Compound; Case; Theory; Remark; d(Rh–Cl) at the transition state for the bond being cleaved [Å]; Transition-state imaginary-mode wavenumber with immobile slab atoms, sign dropped [cm-1]; net adsorbate charge at the transition state from Bader analysis [e]; ZPE(TS) − ZPE(reactant state) [eV]
RhCl(CO)₂(ads) → Rh(CO)₂(ads) + Cl(ads) on Rh(211) at a H precoverage of 11.2 nm⁻²; 1.07 nm² surface supercell; rev-vdW-DF2; the barrier may be too high, as the path starts above the reactants' lowest state; 3.74; 48; -0.42; 0.00